Calculated properties

1. BaSrMg10 [Pmmm]: DFT (r2SCAN) real part of the dielectric function at 633 nm -18, dielectric loss factor ε″ at 633 nm wavelength 16
2. Au3Mg4Pt [P4/mmm]: DFT (r2SCAN) real part of the dielectric function at 633 nm -27, dielectric loss factor ε″ at 633 nm wavelength 14
3. La4SnSb2Te [I-4m2]: r2SCAN+rVV10 real part of the dielectric function at 633 nm 7.4, dielectric loss factor ε″ at 633 nm wavelength 9.6
4. AlHf4Ru5 [P4/mmm]: DFT (r2SCAN) real part of the dielectric function at 633 nm 7.7, dielectric loss factor ε″ at 633 nm wavelength 21
5. Ta2Fe3Al [P63/mmc]: DFT (r2SCAN) real part of the dielectric function at 633 nm -2.4, dielectric loss factor ε″ at 633 nm wavelength 26
6. Au5GeMg6 [Cmmm]: DFT (r2SCAN) real part of the dielectric function at 633 nm -29, dielectric loss factor ε″ at 633 nm wavelength 13
7. AuSc2Se [R-3m]: DFT (r2SCAN) real part of the dielectric function at 633 nm 1.6, dielectric loss factor ε″ at 633 nm wavelength 16
8. AuGaSc2 [P4/mmm]: DFT (r2SCAN) real part of the dielectric function at 633 nm -2.6, dielectric loss factor ε″ at 633 nm wavelength 17
9. AgIn2Zn2 [C2/c]: DFT (r2SCAN) real part of the dielectric function at 633 nm -26, dielectric loss factor ε″ at 633 nm wavelength 22
10. GaSbTi [P4/nmm]: DFT (r2SCAN) real part of the dielectric function at 633 nm 7.2, dielectric loss factor ε″ at 633 nm wavelength 16
11. AgSeTe2 [I4mm]: r2SCAN+rVV10 real part of the dielectric function at 633 nm -6.2, dielectric loss factor ε″ at 633 nm wavelength 24
12. Ba2Ag2Au [C2/m]: DFT (r2SCAN) real part of the dielectric function at 633 nm -5.9, dielectric loss factor ε″ at 633 nm wavelength 11
13. LaSn [Cmcm]: DFT (r2SCAN) real part of the dielectric function at 633 nm 6.3, dielectric loss factor ε″ at 633 nm wavelength 16
14. HfZnZr6 [Pm-3]: DFT (r2SCAN) real part of the dielectric function at 633 nm -9.0, dielectric loss factor ε″ at 633 nm wavelength 24
15. Bi3Sb [R3m]: r2SCAN+rVV10 real part of the dielectric function at 633 nm -19, dielectric loss factor ε″ at 633 nm wavelength 51
16. CuPtZn3 [C2/c]: DFT (r2SCAN) real part of the dielectric function at 633 nm -12, dielectric loss factor ε″ at 633 nm wavelength 12
17. BiMgPd14 [P4/mmm]: DFT (r2SCAN) real part of the dielectric function at 633 nm -12, dielectric loss factor ε″ at 633 nm wavelength 20
18. Cu8Ge3 [C2/m]: DFT (r2SCAN) real part of the dielectric function at 633 nm -16, dielectric loss factor ε″ at 633 nm wavelength 13
19. PrSi [Pnma]: DFT (r2SCAN) real part of the dielectric function at 633 nm 8.0, dielectric loss factor ε″ at 633 nm wavelength 15
20. BBiTi3 [Cmcm]: DFT (r2SCAN) real part of the dielectric function at 633 nm 5.8, dielectric loss factor ε″ at 633 nm wavelength 19
21. AuIn5Y [P4/mmm]: DFT (r2SCAN) real part of the dielectric function at 633 nm -14, dielectric loss factor ε″ at 633 nm wavelength 27
22. Al4CuPdSc2 [Amm2]: DFT (r2SCAN) real part of the dielectric function at 633 nm -2.8, dielectric loss factor ε″ at 633 nm wavelength 23
23. Fe3SnZr2 [P6_3/mmc]: DFT (r2SCAN) real part of the dielectric function at 633 nm -3.5, dielectric loss factor ε″ at 633 nm wavelength 22
24. AcBa5S6 [C2/m]: r2SCAN+rVV10 real part of the dielectric function at 633 nm 3.2, dielectric loss factor ε″ at 633 nm wavelength 0.10
25. Hf6MoPt [I4/mmm]: DFT (r2SCAN) real part of the dielectric function at 633 nm 2.1, dielectric loss factor ε″ at 633 nm wavelength 18
26. Ca2MgSi2 [P4/mbm]: DFT (r2SCAN) real part of the dielectric function at 633 nm 3.3, dielectric loss factor ε″ at 633 nm wavelength 8.7
27. Li3Pb [Fm-3m]: DFT (r2SCAN) real part of the dielectric function at 633 nm -1.9, dielectric loss factor ε″ at 633 nm wavelength 1.2
28. Ir2Si3Ti3 [Cmcm]: DFT (r2SCAN) real part of the dielectric function at 633 nm 4.3, dielectric loss factor ε″ at 633 nm wavelength 24
29. Ni2Sr2Zn15 [R-3m]: DFT (r2SCAN) real part of the dielectric function at 633 nm -13, dielectric loss factor ε″ at 633 nm wavelength 21
30. Ni2Sc2Sn [P4/mbm]: DFT (r2SCAN) real part of the dielectric function at 633 nm -1.1, dielectric loss factor ε″ at 633 nm wavelength 21
31. Au2Ga3Pd [Pmc2_1]: DFT (r2SCAN) real part of the dielectric function at 633 nm -7.2, dielectric loss factor ε″ at 633 nm wavelength 30
32. La8RhZn2 [C2/m]: DFT (r2SCAN) real part of the dielectric function at 633 nm -11, dielectric loss factor ε″ at 633 nm wavelength 25